DFT results

Task: estimate the r²SCAN+SOC result for a V_{Al}⁰ center in Ti₅AlSb₂ (C2/c) (32-atom supercell, referenced to the pure elements) (remark: doubtful: it includes the strain energy of another functional's geometry).
Answer: ΔEf 3.4 eV

Task: estimate the SevenNet-l3i5 (machine-learned potential) result for K₄Ba₄Hg₄Bi₃Sb (P4̄3m).
Answer: incompressibility 20 GPa

Q: What does PBEsol give for Zr5O8 (R-3m)?
A: The atomic volume is 13 Å^3/atom.

Task: estimate the PBEsol result for a (100)-oriented Pt₂AgGa₂ surface (P4/mbm) (7.4 Å thin film).
Answer: N(E) within ~0.2 eV of EF 0.329 states/eV per atom